Calculated properties

When ScAlB4 (P6/mmm) (1/1 superlattice) is calculated with r2SCAN, the volume per atom is 9 Å3/atom. When double perovskite Ba2ScNbO6 (Fm-3m) is calculated with HSE06+BSE, the exciton binding energy (lowest direct state) is 0.520 eV and the refractive index n at 589 nm with electron-hole interaction is 2.337.